First-principles data

rhombohedral HfHSeI [R3m] / r2SCAN+rVV10 / ab-plane effective electron mass: 1.5 m_e / electron mass parallel to the c-axis: 0.41 m_e